Crystal; Space group; Theory; Cell volume per atom [Å^3/atom]
orthorhombic tantalum molybdenum tungsten nitride (TaMo₂WN₄); No. 38; r²SCAN; 10.3